Calculated properties

HSE06 hybrid DFT predicts that RhCu7 (space group #225) has an energy of formation of -0.01 eV/atom.